First-principles data

1. trigonal In2Se (indium(I) selenide) (P-3m1, No. 164): PBEsol formation energy from the elements -0.3 eV per atom